* C dangling bond (backed by three C, a C on a Si site of the top layer) with added OH near the interface of SiO2 on the polar faces of 4H-SiC (model 4), 1.1 Å into the 4H-SiC from interface 1, the Si face, (0001), of 4H-SiC against SiO2: HSE06 (remark: one site in one model; the site was built around H, so may be tight; a lower structure may be missing; not checked against measurements) free-radical OH binding energy (positive for binding), total charge 0 unchanged 3.68 eV, binding energy (positive if bound) relative to a free OH radical (Fermi level at the VBM of 4H-SiC) 2.21 eV, binding energy (positive if bound) relative to a free OH radical (Fermi level at mid-gap of 4H-SiC) 3.68 eV, binding energy (positive if bound) relative to a free OH radical (Fermi level at the CBM of 4H-SiC) 3.68 eV
* Si dangling bond (backed by three O) with added OH near the interface of SiO2 on Si(110), 4.3 Å into the amorphous SiO2 from interface 2: HISS (remark: one site in one model; the site was built around H, so may be tight; a lower structure may be missing; not checked against measurements) free-radical OH binding energy (positive for binding), total charge 0 unchanged 6.08 eV, binding energy (positive if bound) relative to a free OH radical (Fermi level at the VBM of Si) 5.00 eV, binding energy (positive if bound) relative to a free OH radical (Fermi level at mid-gap of Si) 5.70 eV, binding energy (positive if bound) relative to a free OH radical (Fermi level at the CBM of Si) 6.08 eV
* an As dangling bond (backed by one As, one Ga and one In) with added OH near the interface of Al2O3 on As-terminated In0.5Ga0.5As(001), 0.9 Å into the In0.5Ga0.5As from interface 1, the upper As-terminated (001) face of In0.5Ga0.5As against Al2O3: HSE06 (remark: one site in one model; the carrier is trapped on other atoms nearby; the site was built around H, so may be tight; a lower structure may be missing; the passivant also bonds to other atoms; a nearby site is lower; a lower state of another sort isn't counted; not checked against measurements) free-radical OH binding energy (positive for binding), total charge 0 unchanged 3.39 eV